formula & method & remark & migration energy of the As–vacancy pair on Cu sites along [001] [eV] & As interstitial(cy) migration barrier along [001] [eV] & As interstitial(cy) migration barrier along [1$\bar{2}$0] [eV] \\
\hline
As migration along the Σ5 (210)[001] symmetric tilt grain boundary in fcc Cu & RPBE & the same calculation in r2SCAN missed its lab check & 0.48 & 0.54 & 0.88 \\